Simulation summary

r2SCAN+rVV10 predicts that cluster of 4 In atoms on Ir(111) (energetically best mounded or standing shape) has a r_min(In-In) within the cluster of 3.04 angstrom, a closest contact with a surface Ir atom of 2.64 angstrom, a Bader charge transfer from the cluster to the support (positive when the cluster loses electrons) of 1.48 e, a total Hirshfeld spin moment of the cluster of 0.0 μ_B and an adhesion energy relative to the free cluster frozen in its supported geometry (positive = bound) of 9.13 eV.